First-principles data

LC-ωPBE-D3(BJ)/SMD//B3LYP-D4 run on reaction of HCl with In(OH)₂(NH₂)(H₂O) in water to give NH₃ and InCl(OH)₂(H₂O), non-ionized species at 1 mol·L⁻¹ in pure water, solvent not modeled explicitly (remark: checked against only a few measurements) finished: reaction Gibbs energy Δ_rG at 25 °C = -48.6 kJ mol⁻¹
HSE06 hybrid DFT run on h-BN in P63/mmc, interstitial H next to interstitial H, at the measured lattice, charge +1, spin 1/2, about Cs symmetry, nucleus: B with 1 H at 1.34 Å and 3 N at 1.46 to 1.56 Å, 1.34 Å from the atom with the most spin (remark: this charge is never the stable one; in a test radical the isotropic part was over 25% off the all-electron value) finished: boron-11 hyperfine tensor eigenvalue closest to zero = 12.6 MHz, principal ¹¹B hyperfine coupling constant with the second-largest absolute value = -22.0 MHz, principal ¹¹B hyperfine coupling constant with the largest absolute value = -23.4 MHz, core contribution to A_iso(¹¹B) = -9.97 MHz
RPBE//rev-vdW-DF2 run on CH₃CCHC(CH₂)O + O → CH₃CCHC(CH)O + OH reaction with all species adsorbed on Mo(321) finished: transition-state energy relative to the separately adsorbed reactants = 1.70 eV
PW6B95-D3(BJ)//ωB97X-D3(BJ) run on gas-phase reaction Si(CH3)2(N(CH3)2)2 + Si(OH)2(OSiH3)2 → Si(CH3)2(N(CH3)2)(OSi(OH)(OSiH3)2) + HN(CH3)2, second reactant: a molecular model of a geminal silanol; surface modeled: silica (remark: not checked against measurements; part of the path wasn't followed, so the barrier may be higher) finished: ΔH‡(298 K) relative to separated reactants on the singlet surface = 17.7 kJ mol⁻¹
HSE06 hybrid DFT run on charge-compensated Yb-doped tetragonal ZrO₂ (P42/nmc) with Yb on 18.8% of cation sites and vacancies on 4.69% of O sites, zero stress, one Zr₂₆Yb₆O₆₁ special quasirandom structure (SQS) (remark: the same calculation in r2SCAN+rVV10 missed its lab check; the tetragonal cell is distorted, and is tetragonal only on average; nearer to cubic than to tetragonal) finished: mean strain-clamped static permittivity, electronic plus ionic = 29.2, smallest principal component of the clamped static dielectric tensor = 27.1, intermediate principal low-frequency dielectric constant at constant strain, ionic plus electronic = 29.1, largest principal static dielectric constant at fixed strain = 31.5
PBE0-D3(BJ)//ωB97X-D3(BJ) run on the gas-phase dissociative ionization e⁻ + n-C6H14 → CH3CH2CHCH2CH2CH3 + H⁺ + 2 e⁻, parent molecule: hexane finished: minimum energy thermochemically required for the reaction at 0 K = 17.64 eV
r²SCAN with semicore states run on amorphous InGaZnO4 of low density (5.24 g/cm³), Zn atom (bonded to 4 O at 1.96 to 2.05 Å), defect-free, quenched sample 8 (remark: such values missed their lab check; a learned potential made the glass; the sign means little, as η is near 1) finished: nuclear quadrupole coupling constant C_Q of ⁶⁷Zn = -12.9 MHz
ωB97X-D3(BJ) run on gas-phase ligand exchange Si(CH3)3(N(CH3)2) + Al(CH3)3 → Si(CH3)4 + Al(N(CH3)2)(CH3)2 finished: Si–N interatomic distance for the bond that reacts in the first reactant = 1.74 Å, Si–N Mayer bond order in the first reactant (reacting bond) = 1.07, Si partial charge in the first reactant (Hirshfeld scheme) = 0.41 e, length of the reacting Al–C bond in the second reactant = 1.96 Å, Mayer bond order of the second reactant's reacting aluminum–carbon bond = 1.05, Hirshfeld charge at the Al center of the second reactant = 0.59 e
HSE06 hybrid DFT run on wurtzite beryllium oxide in P6₃mc, Hf at the Be position (Hf_Be) (remark: a further charge may be stable) finished: highest thermodynamically stable charge state = 2 e, minimum stable charge state = -4 e
ωB97M-V//ωB97X-D3(BJ) run on the gas-phase dissociation NI2 → NI + I (remark: not checked against measurements) finished: bond dissociation energy at 0 K = 1.18 eV
r²SCAN-D4//PBE0-D3(BJ) run on gas-phase reaction V(NMe2)4 → V(NMe2)3 + NMe2 (remark: not checked against measurements) finished: DH_298 (bond dissociation enthalpy) = 295.8 kJ mol⁻¹
r2SCAN meta-GGA run on In₂O₃ in the amorphous state, O atom (bonded to 3 In; 3.85 Å from the defect) at interstitial H (charge +1; as a hydroxyl; nearest metals In at 2.5 Å, In at 2.6 Å, In at 2.7 Å, In at 2.8 Å and In at 3.0 Å) (remark: such values missed their lab check; a learned potential made the glass; the sign means little, as η is near 1) finished: ¹⁷O QCC (C_Q) = 4.14 MHz, asymmetry parameter of the nuclear quadrupole interaction = 0.93
RPBE//r²SCAN+rVV10 run on RuAl (110) surface, bare before adsorption, with 12.0 × 10¹⁴ N atoms/cm² adsorbed, reaction NH3(g) → N(surface) + 3/2 H2(g), 1.00 nm² supercell (remark: r2SCAN+rVV10 missed its lab check; a rebuilt layer, which a real surface needn't reach; r2SCAN+rVV10's magnetism here may be an artefact) finished: mean ΔE_rxn from zero up to this coverage = 0.89 eV
r²SCAN+rVV10 run on Ru(0001) slab, initially bare, with F surface coverage of 7.9 atoms per square nanometre, reaction F(g) → F(surface), 0.76 nm² supercell (remark: this method missed its lab check) finished: mean ΔE_rxn from zero up to this coverage = -4.13 eV
HSE06 hybrid DFT run on substitutional F at the O site in a-InGaZnO with In:Ga:Zn = 2:1:3, at an O site originally bonded to Ga at 1.84 Å, Zn at 2.00 Å, Ga at 2.15 Å, In at 2.18 Å (remark: a learned potential made the glass; not checked against measurements; one site in one model) finished: energy of the oxygen vacancy filling reaction with half a molecule of F₂ (defect charge 0 unfilled and +1 filled, Fermi level at the conduction band minimum, negative if favoured) = -4.35 eV, energy of the oxygen vacancy filling reaction with half a molecule of F₂ (defect charge +2 unfilled and +1 filled, Fermi level at the conduction band minimum, negative if favoured) = -4.14 eV
TASK on r²SCAN+rVV10 geometries run on polar o-phase (Pca21) Hf₀.₅Zr₀.₅O₂ (001) layer between two grounded Mo (001) contacts, 8 cation layers thick, ordered alloy, bcc Mo strained to match the film, abrupt interfaces, single domain, polarization referenced to cubic fluorite (remark: not checked against measurements; the electrode is strained by up to 5.6%) finished: out-of-plane electric field E_film (negative if opposed to the polarization P) = 1.9 MV/cm